Calculated properties

At the HSE06 level, a neutral Tb vacancy in TbNi4Au (space group F-43m) (24-atom cell) shows an electronic DOS in a window of about ±0.4 eV centered on the Fermi energy of 0.461 states/eV per atom, a spin polarization around the Fermi energy of -65.46 %, a total magnetic moment per cell of 26.88 μ_B and a highest spin magnetic moment among all atomic sites of 5.920 μ_B.
At the optB88-vdW level, the (100) surface of PtZn3 (space group Pmmn) (6.5 Å film) shows an electronic DOS in a window of about ±0.2 eV centered on the Fermi energy of 0.351 states/eV per atom.
According to HSE06, Li3Al2GaS6 (space group Cm, No. 8) has a mixing energy relative to LiAlS2 and LiGaS2 in the R3m structure of 0.310 meV atom⁻¹.
According to PBEsol, SrRuZnP (space group P4/nmm, No. 129) has a heat of formation of -0.61 eV atom⁻¹.
At the r2SCAN level, Ho2O3 (space group P-3m1, No. 164) (remark: not the ground state) shows a magnetic moment of 1.60 Bohr magnetons per atom.
According to AM05, the (1 1 0) surface plane of Hf3Se (space group Cmcm, No. 63) (thickness t = 10.1 Å) has an electronic DOS in a window of about ±0.2 eV centered on the Fermi energy of 0.949 states/eV per atom.
At the HSE06 level, VHfNbC3 (space group P3m1, No. 156) (remark: doubtful: it includes the strain energy of another functional's geometry) shows a heat of formation of -0.72 eV atom⁻¹.
According to DD-r²SCANH, Na3AlAs2 (space group Ibam, No. 72) has a calculated largest gap near EF of 2.177 eV and a calculated E_LUMO − E_HOMO of 2.177 eV.
At the GFN1-xTB (tight binding) level, neutral interstitial Li (Li_i) in ZrW2MoS8 (space group Cm, No. 8) (supercell size: 24 atoms) (remark: doubtful: the cells may differ in a second way, such as a distortion that only some of them made, so their differences needn't come from the stated change) shows an electronic DOS in a window of about ±0.4 eV centered on the Fermi energy of 0.251 states/eV per atom.
At the r2SCAN level, Ba2SrPbO5 (space group P-42m) shows a heat of formation of -2.26 eV atom⁻¹.
According to r²SCAN+D3(BJ), a neutral vacant S site (Va_S) (site 1 of 4) in Sn3PtS4Se4 (space group Pm, No. 6) (supercell size: 24 atoms) has a mean radial displacement of the defect's first coordination shell (positive outward) of -0.048 Å and a greatest distance moved by any host atom of 1.146 Å.
According to HSE06, the (0 1 0) surface plane of InGa3AlP5 (space group Cm, No. 8) (thickness t = 7.8 Å) has an ionization potential of 5.91 eV.
At the LDA level, substitutional W on the Ge site (W_Ge) (6-fold site) in γ-Ge3N4 (sublattice concentration 1/24) (remark: doubtful) shows a total magnetic moment per cell of 0.147 μ_B and a highest spin magnetic moment among all atomic sites of 0.094 μ_B.
At the r2SCAN level, the (10-10) surface plane of CsVI3 (space group P6_3/mmc, No. 194) (thickness t = 6.9 Å) (remark: not the ground state) shows an ionization potential of 3.88 eV.
According to HSE06, neutral antisite Cd on the Hg sublattice (Cd_Hg) (site 2 of 2) in CdHg2Zn3Te6 (space group Cm, No. 8) (pure-element reservoirs, 36-atom supercell) has a formation energy of -0.64 eV.
At the r2SCAN level, substitutional S on the Cl site (S_Cl) (site 2 of 2) in RbCl (space group R3m, No. 160) (sublattice concentration 1/14) shows a ΔE_sub of 3.39 eV.
According to LDA, the (1 0 0) surface plane of NpAsS (space group P4/nmm, No. 129) (thickness t = 3.8 Å) has a surface energy per unit area of 1.25 J m⁻².
According to PET-OMat-S (machine-learned potential), Mo2W6Cr (space group Immm, No. 71) has a bulk modulus B0 of 276 GPa.
At the PBEsol level, a neutral vacant Al site (Va_Al) (next to 9 Al and 3 W) in WAl5 (space group P-1, No. 2) (36-atom cell, W-rich growth conditions) shows a formation energy of 1.06 eV.
At the r²SCAN+SOC level, the (0 0 1) surface plane of V4Pd5 (space group I4/mmm, No. 139) (thickness t = 3.7 Å) shows an electronic DOS in a window of about ±0.2 eV centered on the Fermi energy of 1.109 states/eV per atom.
According to PBEsol, the (110) surface of Zr5RuFe4 (space group P4/mmm) (8.9 Å film) has a magnetic moment of 0.21 Bohr magnetons per atom.
According to r2SCAN, substitutional Ga on the Zn site (Ga_Zn) (next to 4 Ir and 6 Zn) in SrIr5Zn7 (space group C2, No. 5) (sublattice concentration 1/14) has a cell length a of 10.37 Å, a unit-cell parameter b of 8.562 Å, a lattice parameter c of 5.512 Å, a ⟨dNN⟩ (dopant site, 10-fold coordination) of 2.715 Å and a ΔV_atom/V_atom of 0.133 %.
At the MS1 level, substitutional Sb on the Se site (Sb_Se) in a sheet of ZrSn2Se6 (sublattice concentration 1/24) (remark: doubtful: it includes the strain energy of another functional's geometry) shows a ΔE_sub of 1.33 eV.
At the r2SCAN level, a neutral vacant Sc site (Va_Sc) in Sc2AgGa2 (space group P4/mbm, No. 127) (pure-element reservoirs, 30-atom supercell) shows a formation energy of 3.13 eV.
According to r2SCAN, substitutional Cu on the Pd site (Cu_Pd) in FePd2Ni7 (space group P2/m, No. 10) (sublattice concentration 1/6) has a ΔE_sub of -0.05 eV.
At the LDA level, ZnCd3STe3 (space group R3m, No. 160) (remark: doubtful: it includes the strain energy of another functional's geometry) shows a heat of formation of -0.40 eV atom⁻¹.
At the rVV10 level, neutral interstitial Li (Li_i) in Hf3TiSSe7 (space group P3m1, No. 156) (pure-element reservoirs, 36-atom supercell) shows a formation energy of -1.51 eV.
At the r2SCAN level, a neutral vacant Al site (Va_Al) in AlTiTaO6 (space group P4_2nm, No. 102) (pure-element reservoirs, 36-atom supercell) shows a formation energy of 13.29 eV.
At the PBEsol level, Cd2HgZnS4 (space group I-42m, No. 121) shows a D_calc of 5.486 g/cm3, a mean NN distance of 2.405 Å, a cell length a of 5.730 Å, a lattice parameter c of 11.41 Å and a mean Cd–neighbor distance (4 nearest neighbors) of 2.520 Å.
At the PBEsol level, the (1 0 0) surface plane of CaZn3Ge2 (space group C2/m, No. 12) (thickness t = 21.5 Å) shows an electronic DOS in a window of about ±0.2 eV centered on the Fermi energy of 0.280 states/eV per atom.
According to r2SCAN, a neutral Ca-on-Zn antisite in Ca2Rh3Zn (space group R-3m) (24-atom cell) has an electronic DOS in a window of about ±0.4 eV centered on the Fermi energy of 0.743 states/eV per atom.
At the HSEsol level, the (010) surface of Ca2VO4 (space group Pbam) (9.2 Å film) shows a calculated band gap of 3.28 eV.